DFT results

ScNi2P2(101) in I4/mmm, P termination above Ni; r2SCAN meta-GGA; WF 5.09 eV
Ca3Au2Bi2 in Cmmm, (010) surface, ending in half a plane of Bi over Ca; r²SCAN+rVV10; WF 3.87 eV
EuCo2Al9(10-10) in P6/mmm, half a plane of EuAl termination above 2 Al; r2SCAN meta-GGA; WF 3.76 eV
B1 scandium monosulfide(110), half a plane of ScS termination above ScS; r2SCAN meta-GGA; WF 2.62 eV
Ta7Nb2(10-10) in P-3m1, Ta2Nb termination above 3 Ta; r2SCAN meta-GGA; WF 3.90 eV
WMnIr6(001) in P4/mmm, 4 Ir termination above WMnIr2; r2SCAN meta-GGA; WF 5.19 eV
NiPt4(101) in I4/m, Ni termination above Pt; r2SCAN meta-GGA; WF 4.86 eV
Fe6AlGe(001) in P4/mmm, 2 Fe termination above FeAl; r2SCAN meta-GGA; WF 4.60 eV